monoclinic HgSn3SbAs (space group P2_1/m, #11) by r2SCAN+rVV10 → modulus of elasticity in shear 20 GPa, E 52 GPa
tetragonal CaCoNiSi2 (space group I-4m2, #119) by r²SCAN → formation energy -0.60 eV atom⁻¹
monoclinic La12OCl34 (space group Pm, #6) by r2SCAN+U, at the ground state's structure → estimated energy separation from the Ce³⁺ 5d state to the conduction band minimum 1.07 eV
monoclinic Cu2CdSnTe3Se (space group Cm, #8), (010)-oriented surface by r²SCAN (remark: on (010), next to Cd, Cu and Te) → r2SCAN final-state (FS) energy of H2 split into neighbouring adsorbates 0.46 eV